With r2SCAN+rVV10 on r2SCAN geometries, we obtain for cadmium interstitial in hydrogenated silicon nitride glass (SiN:H), 20 at.% hydrogen (charge state 0, ground-state site in each structural model, averaged over models) (remark: not checked against measurements; the glass is a bond-switching model; the glass settled further in some cells) an incorporation energy with respect to bulk Cd of 1.12 eV and a solution energy relative to a free cadmium atom of -0.21 eV. Calculations on the surface reaction CHCHCCH_ads → CHCHC_ads + CH_ads at the Al-terminated (001) surface of θ-CuAl$_2$ with harmonic transition-state theory on r2SCAN+rVV10//rev-vdW-DF2 (remark: the same calculation in rev-vdW-DF2 missed its lab check on barriers) yield a log10(k$_f$/s⁻¹) at 200 °C of 2.4, a log10(k$_f$/s⁻¹) at 300 °C of 4.2, a log10(k$_f$/s⁻¹) at 400 °C of 5.4 and a log10 of the reverse reaction rate per site in s⁻¹ at unit coverages and 300 °C of 0.7.